| crystal | case | method | remark | result |
|---|---|---|---|---|
| polar orthorhombic Hf0.5Zr0.5O2 (space group Pca2_1) with 3.12% of the cations replaced by Al and 3.12% by Ta | unstressed, one Hf15Zr15AlTaO64 special quasi-random structure, single-domain, long axis labelled 1, positive 3 along the polarization relative to the fluorite parent phase | r2SCAN+rVV10 | not checked against measurements | piezoelectric constant e33 -1.61 C/m²; piezoelectric constant e31 -2.03 C/m²; piezoelectric constant e32 -1.77 C/m²; piezoelectric constant e15 -0.33 C/m²; piezoelectric constant e24 0.69 C/m² |
| Ga/F co-substituted polar orthorhombic ZrO2, Ga at 12.5% of the cation sublattice and F at 6.25% of the anion sublattice | unstressed, one Zr28Ga4O60F4 special quasi-random structure, single-domain, long axis labelled 1, positive 3 along the polarization relative to the fluorite parent phase | HSE06 | not checked against measurements; functionals disagree widely | piezoelectric constant e33 -0.89 C/m² |
| wurtzite AlN with In on 16.7% of the cation sites | (0001) film at -1% biaxial strain, one quasi-random Al40In8N48 cell, single domain | PBEsol | not checked against measurements | piezoelectric constant e33 1.23 C/m²; piezoelectric constant e31 -0.67 C/m²; piezoelectric constant e15 -0.44 C/m²; piezoelectric constant e31,f of a clamped film -1.04 C/m² |
| Ga-substituted wurtzite Al0.67Sc0.33N (8.33% cation-site substitution) | (0001) growth plane, -2% biaxial strain, one quasi-random Al28Sc16Ga4N48 simulation cell, free of domain walls | r2SCAN+rVV10 | not checked against measurements | piezoelectric constant e33 1.74 C/m²; piezoelectric constant e31 -0.76 C/m²; piezoelectric constant e15 -0.40 C/m²; piezoelectric constant e31,f of a clamped film -1.66 C/m² |
| Pca2₁ Hf0.5Zr0.5O2 with 3.12% Te on the cation sites | unstressed, one Zr16Hf15TeO64 special quasi-random structure, single-domain, long axis labelled 1, positive 3 along the polarization relative to the fluorite parent phase | r2SCAN | not checked against measurements | piezoelectric constant e33 -1.20 C/m²; piezoelectric constant e31 -1.85 C/m²; piezoelectric constant e32 -1.51 C/m²; piezoelectric constant e15 -0.31 C/m²; piezoelectric constant e24 0.67 C/m² |
| Lu-substituted wurtzite AlN (8.33% cation-site substitution) | (0001) growth plane, +1% biaxial strain, one quasi-random Al44Lu4N48 simulation cell, free of domain walls | PBEsol | not checked against measurements | piezoelectric constant e33 2.02 C/m²; piezoelectric constant e31 -0.64 C/m²; piezoelectric constant e15 -0.26 C/m²; piezoelectric constant e31,f of a clamped film -1.47 C/m² |
| columnar-ordered Sc-substituted wurtzite GaN (Sc on 41.7% of cation sites, filled columns parallel to the c axis) | fully relaxed Ga28Sc20N48 supercell, single-domain | PBEsol | not checked against measurements | piezoelectric constant e33 1.93 C/m²; piezoelectric constant e31 -0.54 C/m²; piezoelectric constant e15 -0.25 C/m²; piezoelectric constant e31,f of a clamped film -1.70 C/m² |
| polar orthorhombic (Pca21) ZrO2 with Ce on 6.25% of the cation sites | (111) film at -2% biaxial strain, one quasi-random Zr30Ce2O64 cell, single domain, axis 1 the long one and 3 along the polarization as counted from fluorite | r2SCAN | not checked against measurements | piezoelectric constant e33 -2.00 C/m²; piezoelectric constant e31 -1.44 C/m²; piezoelectric constant e32 -2.02 C/m²; piezoelectric constant e15 -0.15 C/m²; piezoelectric constant e24 0.80 C/m² |
| La-substituted wurtzite GaN (33.3% cation-site substitution) | (0001) growth plane, -2% biaxial strain, one quasi-random Ga32La16N48 simulation cell, free of domain walls | r2SCAN+rVV10 | not checked against measurements; functionals disagree widely | piezoelectric constant e33 0.25 C/m² |
| polar o-HfO2 with 3.12% of the cations replaced by Ca and 1.56% of the O sites left vacant as compensation | (001) film with εxx = εyy = +1% in the film plane, one quasirandom Hf31CaO63 supercell, monodomain, index 1 for the long axis, index 3 for the polarization direction relative to fluorite | r2SCAN+rVV10 | not checked against measurements | piezoelectric constant e33 -1.59 C/m²; piezoelectric constant e31 -1.90 C/m²; piezoelectric constant e32 -1.53 C/m²; piezoelectric constant e15 -0.34 C/m²; piezoelectric constant e24 0.50 C/m² |
| wurtzite GaN with Mg on 16.7% of the cation sites and Ti on 16.7% of the cation sites | stress-free, one quasi-random Ga32Mg8Ti8N48 cell, single domain | PBEsol | not checked against measurements | piezoelectric constant e33 1.14 C/m²; piezoelectric constant e31 -0.44 C/m²; piezoelectric constant e15 -0.24 C/m²; piezoelectric constant e31,f of a clamped film -0.89 C/m² |
| wurtzite-type Al0.67Sc0.33N containing 2.08 at.% substitutional phosphorus on an anion basis | stress-free, Al32Sc16PN47 SQS supercell, one configuration, monodomain | r2SCAN | not checked against measurements | piezoelectric constant e33 2.36 C/m²; piezoelectric constant e31 -0.68 C/m²; piezoelectric constant e15 -0.22 C/m²; piezoelectric constant e31,f of a clamped film -2.05 C/m² |
| polar o-HfO2 with 12.5% of the cations replaced by Sc and 3.12% of the O sites left vacant as compensation | (111) film with εxx = εyy = +2% in the film plane, one quasirandom Hf28Sc4O62 supercell, monodomain, index 1 for the long axis, index 3 for the polarization direction relative to fluorite | r2SCAN+rVV10 | not checked against measurements | piezoelectric constant e33 -0.41 C/m²; piezoelectric constant e31 -1.19 C/m²; piezoelectric constant e32 -0.97 C/m²; piezoelectric constant e15 -0.06 C/m²; piezoelectric constant e24 0.76 C/m² |
| polar o-ZrO2 with 6.25% of the cations replaced by K and 4.69% of the O sites left vacant as compensation | unstressed, one Zr30K2O61 special quasi-random structure, single-domain, long axis labelled 1, positive 3 along the polarization relative to the fluorite parent phase | r2SCAN | not checked against measurements; a more distorted form of the stress-free polar phase is lower | piezoelectric constant e33 -1.05 C/m²; piezoelectric constant e31 -1.43 C/m²; piezoelectric constant e32 -1.84 C/m²; piezoelectric constant e15 -0.25 C/m²; piezoelectric constant e24 0.51 C/m² |
| polar o-HfO2 with 12.5% of the cations replaced by Fe and 3.12% of the O sites left vacant as compensation | unstressed, one Hf28Fe4O62 special quasi-random structure, single-domain, long axis labelled 1, positive 3 along the polarization relative to the fluorite parent phase | r2SCAN+rVV10 | not checked against measurements | piezoelectric constant e33 -1.14 C/m²; piezoelectric constant e31 -1.40 C/m²; piezoelectric constant e32 -1.25 C/m²; piezoelectric constant e15 -0.14 C/m²; piezoelectric constant e24 0.48 C/m² |
| polar orthorhombic (Pca21) ZrO2 with Gd on 6.25% of the cation sites and compensating vacancies on 1.56% of the O sites | (001) film at +1% biaxial strain, one quasi-random Zr30Gd2O63 cell, single domain, axis 1 the long one and 3 along the polarization as counted from fluorite | r2SCAN+rVV10 | not checked against measurements | piezoelectric constant e33 -1.58 C/m²; piezoelectric constant e31 -1.48 C/m²; piezoelectric constant e32 -1.71 C/m²; piezoelectric constant e15 -0.18 C/m²; piezoelectric constant e24 0.76 C/m² |